Computed values

At the rVV10 level, HfZr2S2Se2Te2 (C2) shows an energy of formation of -1.3 eV per atom.
According to PBE+D3(BJ), Rb2CdI4 (I4/mmm) has an energy of formation of -1.3 eV per atom.
According to MACE-MPA-0 (machine-learned potential), Mg2Co (P6222) has an energy of formation of 0.0 eV per atom.
According to vdW-DF-cx, GeSb2Se2Te2 (R3m) has an energy of formation of -0.2 eV per atom.
At the MACE-MPA-0 (machine-learned potential) level, ordered Al0.25In0.75GaO3 (P-3m1) shows an energy of formation of -2.0 eV per atom.
According to DFT-PBEsol, PtAuSn2 (P-3m1) (remark: doubtful: it includes the strain energy of another functional's geometry) has an energy of formation of -0.4 eV per atom.
At the DFT (LDA) level, InGaNAs (R3m) shows an energy of formation of -0.2 eV per atom.
According to DFT-PBE, ordered PtSe0.5Te1.5 (Cm) (remark: doubtful: it includes the strain energy of another functional's geometry) has an energy of formation of -0.4 eV per atom.
According to PBE+D3, ordered Ge0.5Si0.5O2 (Pmmm) has an energy of formation of -2.1 eV per atom.
At the PET-OMat-S (machine-learned potential) level, Mn3Pt (P6_3/mmc) shows an energy of formation of -0.2 eV per atom.
According to DFT-PBE, RuCS (Pmn2_1) has an energy of formation of 0.3 eV per atom.
At the SevenNet-0 (machine-learned potential) level, ZrReSi (P-62m) shows an energy of formation of -0.8 eV per atom.
According to DFT (LDA), hexagonal perovskite rubidium nickel trichloride (remark: doubtful: it includes the strain energy of another functional's geometry) has an energy of formation of -1.4 eV per atom.
At the PET-OMAD-S (machine-learned potential) level, niobium(IV) selenide (P6_3/mmc) (remark: doubtful: it includes the strain energy of another functional's geometry) shows an energy of formation of -0.9 eV per atom.
At the revPBE level, In2Ga4P3As3 (Cm) (remark: doubtful: it includes the strain energy of another functional's geometry) shows an energy of formation of -0.3 eV per atom.
At the PET-OMat-S (machine-learned potential) level, ordered Sb2Se0.5Te2.5 (Cm) shows an energy of formation of -0.1 eV per atom.
At the MS2 level, ordered Ti0.75Zr0.25O2 (P-42m) shows an energy of formation of -3.2 eV per atom.
According to PET-MAD-S 1.6 (machine-learned potential), ordered W0.5Mo0.5S1.5Se0.5 (Cm) (remark: doubtful: it includes the strain energy of another functional's geometry) has an energy of formation of -0.9 eV per atom.
According to PET-OMat-S (machine-learned potential), Ti2Ni2PtSi (P2_1/m) has an energy of formation of -0.7 eV per atom.
According to DFT-PBE, HfMoP2 (Imm2) has an energy of formation of -0.9 eV per atom.
According to MACE-MPA-0 (machine-learned potential), Cd2ZnS2Se (P3m1) has an energy of formation of -0.6 eV per atom.
According to DFT (LDA), delta′-NbN (P63/mmc) has an energy of formation of -1.6 eV per atom. Measurements on NbN (phase not stated) find a formation enthalpy of -56.2 kcal/mol (298 K).
At the AM05 level, VSnO4 (I41md) shows an energy of formation of -2.0 eV per atom.
At the DFT-PBE level, Pd2GeSi (Pmn21) (remark: doubtful: it includes the strain energy of another functional's geometry) shows an energy of formation of -0.4 eV per atom.
At the MACE-MPA-0 (machine-learned potential) level, low-cristobalite aluminium orthophosphate (C222_1) shows an energy of formation of -2.8 eV per atom. Measurements on AlPO4 (phase not stated) find a formation enthalpy of -1733.8 kJ/mol (single crystal, 298 K).
At the PBE+D3(BJ) level, a 2D sheet of 1T-titanium(IV) selenide (1 monolayer) shows an energy of formation of -1.0 eV per atom.
At the PET-OMAD-S (machine-learned potential) level, ordered AlSe0.5S0.5 (R3m) (remark: doubtful: it includes the strain energy of another functional's geometry) shows an energy of formation of -0.7 eV per atom.
At the PBE+D3(BJ) level, Mg2Ge2As3P (C2) (remark: doubtful: it includes the strain energy of another functional's geometry) shows an energy of formation of -0.2 eV per atom.
At the revPBE level, In2Ga2As3N (Fmm2) (remark: doubtful: it includes the strain energy of another functional's geometry) shows an energy of formation of -0.1 eV per atom.
According to DFT-PBEsol, ordered Zr0.5Ti1.5CrN3 (P2/m) has an energy of formation of -1.4 eV per atom.
At the DFT (LDA) level, ordered ZnSn0.25Ge0.25Si0.5N2 (P1) (remark: doubtful: it includes the strain energy of another functional's geometry) shows an energy of formation of -0.7 eV per atom.
At the revTPSS level, ordered MgCd0.5Zn0.5SO (Pm) shows an energy of formation of -1.4 eV per atom.